Computed values

When the reaction O-La(C5H5)2* + H2O → O-La(C5H5)(OH)* + CpH (co-reactant's ligand exchange; following O-H* + LaCp3 → O-La(C5H5)2* + CpH; the grafted La is bonded to two O and two OH of the surface) on low-cristobalite SiO₂(101) carrying 4.9 single (Q³) SiOH groups per 100 Å² (A_cell = 1.63 nm²) is calculated with transition-state theory on r2SCAN+rVV10 (remark: this method missed its lab check on barriers; a lower path may exist), the log10 of the number of barrier crossings per second per free site from the gas at 1 Torr and 100 °C is 1.0, the log10 of the number of barrier crossings per second per free site from the gas at 1 Torr and 200 °C is 1.4, the log10 of the number of barrier crossings per second per free site from the gas at 1 Torr and 300 °C is 1.7, the log10 of the number of barrier crossings per second per free site from the gas at 1 Torr and 400 °C is 2.0, the log10 of the first-order rate constant in s⁻¹ for barrier crossing from the adsorbed state at 100 °C is 1.5 and the log10 of the first-order rate constant in s⁻¹ for barrier crossing from the adsorbed state at 200 °C is 4.1.